With HSE06, we obtain for the tetragonal NbRhPtCu(100) surface in I-4m2 (film thickness 7.8 Å) (remark: doubtful: it includes the strain energy of another functional's geometry) a surface energy of 2.66 J/m². With PET-OMat-S (machine-learned potential), we obtain for the cubic RhCo3(311) surface in Pm-3m (film thickness 6.5 Å) a surface energy of 2.33 J/m². Calculations on the orthorhombic Ca2Ag(110) surface in Pnma (film thickness 7.1 Å) with PET-OMAD-S (machine-learned potential) yield a surface energy of 0.62 J/m². With SevenNet-l3i5 (machine-learned potential), we obtain for the (100) surface of LaSeCl in Pnma (11.3 Å film) a surface energy of 0.57 J/m². Calculations on the hexagonal NbMnAs(10-10) surface in P-62m (film thickness 5.6 Å) with HSE06 (remark: not the ground state; doubtful: it includes the strain energy of another functional's geometry) yield a surface energy of 1.36 J/m². With HSE06, we obtain for the (11-20) surface of VZrCN in R-3m (6.2 Å film) (remark: doubtful: it includes the strain energy of another functional's geometry) a surface energy of 2.47 J/m². With GAM, we obtain for the (10-11) surface of BaFe2H6 in P6/mmm (12.3 Å film) (remark: doubtful: it includes the strain energy of another functional's geometry) a surface energy of 0.45 J/m². With LDA, we obtain for the (10-10) surface of Fe2Co3Ga in P-3m1 (6.9 Å film) (remark: doubtful: it includes the strain energy of another functional's geometry) a surface energy of 3.20 J/m². With PBEsol, we obtain for the rhombohedral Pd3Sn4(10-11) surface in R-3m (film thickness 3.7 Å) a surface energy of 0.84 J/m². Calculations on the tetragonal MnCo4(101) surface in I4/m (film thickness 8.7 Å) with optPBE-vdW (remark: doubtful: it includes the strain energy of another functional's geometry) yield a surface energy of 2.55 J/m². With r2SCAN, we obtain for the (11-20) surface of SrIn2P2 in R-3m (4.1 Å film) a surface energy of 0.65 J/m². With PBEsol, we obtain for the monoclinic V9Ir(100) surface in C2/m (film thickness 18.0 Å) a surface energy of 3.48 J/m². With HSE06, we obtain for the trigonal Ba7Sr4Ca(10-10) surface in P-3m1 (film thickness 17.5 Å) (remark: doubtful: it includes the strain energy of another functional's geometry) a surface energy of 0.36 J/m². Calculations on the monoclinic NiCu4Al2(010) surface in Cm (film thickness 5.4 Å) with SevenNet-0 (machine-learned potential) yield a surface energy of 1.54 J/m². With HSE06, we obtain for the trigonal Ca3N2(11-20) surface in P-3m1 (film thickness 7.7 Å) a surface energy of 1.04 J/m². With LDA, we obtain for the rhombohedral LiTl2TiCl6(10-10) surface in R-3 (film thickness 4.0 Å) (remark: doubtful: it includes the strain energy of another functional's geometry) a surface energy of 0.32 J/m².